Computed values

## h-boron nitride, H_i–N_B complex, at the measured lattice, charge -2, spin 1/2, about C1 symmetry, nucleus: B with 3 N at 1.43 to 1.44 Å, 2.39 Å from the atom with the most spin
HSE06 hybrid DFT results
C_Q(¹¹B): 4.08 MHz
asymmetry parameter of the electric-field-gradient (EFG) tensor: 0.13
Voronoi atomic spin population ρ: 0.023 electrons
local s-channel spin population (PAW-sphere projection): 0.006 electrons
p-projected spin magnetization within the atom's PAW sphere: 0.014 electrons